Calculated properties

formula & space group & system & functional & remark & result \\
\hline
tetragonal CsNa2SbSe4 & I-42m & under uniaxial strain of +1.6% in the [100] direction, other dimensions fixed & MACE-MPA-0 (machine-learned potential) & - & strain energy per atom 0.856 meV per atom; uniaxial stress (+ tensile, − compressive) 0.477 GPa \\
monoclinic Ba2LaTaO6 & C2/m & [100] axis strained uniaxially by +1% & DFT (r2SCAN) & - & strain energy per atom 0.714 meV per atom; uniaxial stress (+ tensile, − compressive) 1.566 GPa \\
cubic SnTe2 (tin ditelluride) & Pa-3 & (111) plane strained biaxially by -1.5% & DFT (PBEsol) & - & strain energy per atom 0.408 meV per atom; ⟨σ_∥⟩ (tension positive) -0.132 GPa \\
monoclinic BaAs2O6 & C2/c & [001] axis strained uniaxially by +0.75% & SevenNet-0+D3(BJ) (machine-learned potential) & - & strain energy per atom 0.278 meV per atom; uniaxial stress (+ tensile, − compressive) 0.836 GPa \\
stannite-type Cu2HgGeS4 & - & (100) plane strained biaxially by -2% & r2SCAN+D3(BJ)-ATM+SOC & - & strain energy per atom 4.080 meV per atom; ⟨σ_∥⟩ (tension positive) -1.673 GPa \\
Mo15Sn2Se19 & R-3c & -3% biaxial strain in the (0001) plane & hybrid DFT (HSE06) & - & strain energy per atom 8.225 meV per atom; ⟨σ_∥⟩ (tension positive) -2.004 GPa \\
trigonal Sn6Ge5Si5 & P3m1 & (0001) plane strained biaxially by +2% & DFT (PBEsol) & - & strain energy per atom 8.617 meV per atom; ⟨σ_∥⟩ (tension positive) 2.665 GPa \\
tetragonal Co2RuNi2Al5 & P4mm & under uniaxial strain of -4.5% in the [001] direction, other dimensions fixed & DFT (PBEsol) & doubtful & strain energy per atom 28.19 meV per atom \\
C9H9NO2 & P-1 & +2.4% biaxial strain in the (001) plane, other dimensions held & rVV10 & - & strain energy per atom 1.033 meV per atom; ⟨σ_∥⟩ (tension positive) 0.716 GPa \\
Cu2ZnSi2 & C2/m & -1% biaxial strain in the (001) plane & DFT (PBEsol) & doubtful & strain energy per atom 0.264 meV per atom \\
CePd2Al3In5 & Cm & -1.5% biaxial strain in the (100) plane & PET-OMat-S (machine-learned potential) & - & strain energy per atom 3.004 meV per atom; ⟨σ_∥⟩ (tension positive) -1.490 GPa \\
AlB2-type titanium diboride & - & +3.38% [1-100]/[11-20] shear strain & SevenNet-0 (machine-learned potential) & - & strain energy per atom 3.955 meV per atom; shearing stress 4.373 GPa \\
cubic Fe2CoGe & F-43m & [001] axis strained uniaxially by +2% & PET-OMat-S (machine-learned potential) & - & strain energy per atom 1.861 meV per atom; uniaxial stress (+ tensile, − compressive) 2.513 GPa \\
cubic Be5Fe & F-43m & [001] axis strained uniaxially by +3% & DFT (PBEsol) & - & strain energy per atom 5.643 meV per atom; uniaxial stress (+ tensile, − compressive) 7.518 GPa \\
TiMnO3 & R3c & -2.4% biaxial strain in the (0001) plane, other dimensions held & rigid-ion Morse (force field) & - & strain energy per atom 18.62 meV per atom; ⟨σ_∥⟩ (tension positive) -12.22 GPa \\
MgCdZn2O4 & R3m & +2% uniaxial strain along [0001], other dimensions held & DFT (PBEsol) & - & strain energy per atom 2.894 meV per atom; uniaxial stress (+ tensile, − compressive) 4.363 GPa \\
monoclinic C4H10 & P21/c & (001) plane strained biaxially by -3.6% & rVV10 & - & strain energy per atom 2.332 meV per atom; ⟨σ_∥⟩ (tension positive) -1.159 GPa \\
tetragonal Ca2Au4Zn3Ga & P-4m2 & [110] axis strained uniaxially by -3% & DFT (r2SCAN) & - & strain energy per atom 3.183 meV per atom; uniaxial stress (+ tensile, − compressive) -1.705 GPa \\
orthorhombic SnTe (tin telluride) & Pnma & (100) plane strained biaxially by +0.8% & rev-vdW-DF2 & - & strain energy per atom 0.887 meV per atom; ⟨σ_∥⟩ (tension positive) 0.588 GPa \\
orthorhombic CSi4 & Imm2 & (001) plane strained biaxially by +3% & DFT (r2SCAN) & - & strain energy per atom 19.88 meV per atom; ⟨σ_∥⟩ (tension positive) 6.594 GPa \\
hexagonal Mn3Ge & P63/mmc & [0001] axis strained uniaxially by +0.75% & MACE-MPA-0 (machine-learned potential) & - & strain energy per atom 0.456 meV per atom; uniaxial stress (+ tensile, − compressive) 1.638 GPa \\
monoclinic SrBi2O4 & C2/m & -3% biaxial strain in (100), no Poisson relaxation & MACE-MPA-0+D3(BJ) (machine-learned potential) & - & strain energy per atom 11.10 meV per atom; ⟨σ_∥⟩ (tension positive) -3.370 GPa \\
A15 Ti3Ir & - & [110] axis strained uniaxially by +1.5% & MACE-MPA-0 (machine-learned potential) & - & strain energy per atom 1.018 meV per atom; uniaxial stress (+ tensile, − compressive) 1.415 GPa \\
6H-zinc sulfide & - & (10-10) plane strained biaxially by -2% & DFT (PBEsol) & - & strain energy per atom 7.330 meV per atom; ⟨σ_∥⟩ (tension positive) -2.849 GPa \\